First-principles data

formula & symmetry & case & functional & lattice parameter along the a axis [angstrom] & b-axis length [angstrom] & c-axis length [angstrom] \\
\hline
Ge3SSeTe & Cm & under -1.5% of biaxial strain in the (11-20) plane & PBE & 6.841 & 4.026 & 10.26 \\
Ta₃Nb₅N₈ & Pm & - & PBEsol & 5.114 & 5.527 & 5.909 \\